First-principles data

2H-MoTe2 (P63/mmc) with Sb on 2.08% of the Te sites (5.4×10²⁰ cm⁻³), bulk layered crystal, periodic array of neutral dopants, at the undoped r2SCAN+rVV10 lattice, site symmetry 3m
functional: r2SCAN+rVV10
remark: not checked against measurements
mean nearest-neighbor distance of Sb: 2.748 Å
displacement of Sb from the lattice site: 0.06 Å
mean nearest-neighbor distance of the replaced atom in the undoped host: 2.722 Å

In₂O₃ (cubic, Ia-3) with a substitutional Sb content of 4.8×10²⁰/cm³ (1.56% of In lattice sites), supercell with periodic neutral dopants, first shell 6 O, lattice vectors of the undoped host (r2SCAN), local symmetry -3
functional: r2SCAN meta-GGA
remark: not checked against measurements
mean nearest-neighbor distance of Sb: 2.036 Å
displacement of Sb from the lattice site: 0.00 Å
mean nearest-neighbor distance of the replaced atom in the undoped host: 2.183 Å